| Compound | Symmetry | System | Functional | Calculated band gap [eV] | experiment |
|---|---|---|---|---|---|
| Ba4N2HCl | R-3m, #166 | cell parameters taken from Sr4N2HCl | PBE0 | 2.1 | - |
| TaSi2 | P4/nmm, #129 | cell parameters taken from TaGe2 | HISS | 0.0 | unstrained TaSi2 (P6222): band gap = 0 eV (a metal, no gap) |
| TiNi6In | P4/mmm, #123 | cell parameters taken from VNi6In | DFT-HSE06 | 0.0 | - |
| wurtzite MgSe | - | - | RS-DDH | 4.1 | MgSe (zinc blende, F-43m): band gap = 4.05 eV (300 K) |
| La2PdZnAs2O2 | P-4m2, #115 | -0.8% [100] uniaxial strain | rev-vdW-DF2 | 0.0 | - |
| Ta2Si | I4/mcm, #140 | - | DFT-HSE06 | 0.0 | band gap = 0 eV (metallic, no gap) |
| GaBP2 | P-4m2, #115 | -1% [001] uniaxial strain | DFT (LDA) | 0.4 | - |
| SrPdAs | P63/mmc, #194 | - | HSE12s | 0.0 | - |
| ordered PbS0.25Se0.75 | R3m, #160 | - | HSEsol | 1.3 | - |
| RhCu5 | Cmmm, #65 | shear strain of +3.6% between the [100] and [001] directions | DFT-HSE06 | 0.0 | - |
| BiTe2 | C2/m | - | DFT-HSE06 | 0.3 | - |
| Cd2OS | P3m1, #156 | 1 GPa | DFT-HSE06 | 0.5 | - |
| AlBAs2 | P-4m2 | -3% biaxial strain in the (100) plane, other dimensions held | DFT-HSE06 | 0.9 | - |
| LaZrNbO6 | P312, #149 | - | DD-RSH-CAM | 6.6 | - |
| ordered Mg0.5Zn0.5SiSb1.5P0.5 | P1, #1 | -1.6% [001] uniaxial strain | DFT-HSE06 | 1.2 | - |
| rock-salt LaO | - | (001) biaxial strain, ε = -3% | HISS+SOC | 0.0 | unstrained LaO (NaCl type, Fm-3m): band gap = 0 eV (metallic, no gap) |